Computed values

OH-terminated amorphous SiO2 (4.1 OH nm⁻²), reaction O-H* + HfCp2Me2 → O-Hf(C5H5)2Me* + CH4 (HfCp2Me2 = bis(cyclopentadienyl)dimethylhafnium) at a full inhibitor layer of bis(dimethylamino)dimethylsilane (bound by SiMe2(NMe2)2 + H* → SiC4H12N* + C2H7N; 2.1 per nm²), less one molecule per cell,, A = 1.45 nm², P = 10 Pa by transition-state theory on optB88-vdW//r2SCAN+rVV10 (remark: not checked against measurements; one patch of a glass that a learned potential made; the reference layer relaxed to a lower form; the slab has a lower form; with estimated vibrations) => log10 of the net rate per site in s⁻¹ at 150 °C, ignoring competing reactions 1.3, log10 of the net rate per site in s⁻¹ at 250 °C, ignoring competing reactions 0.7, log10 of the net rate per site in s⁻¹ at 350 °C, ignoring competing reactions 0.4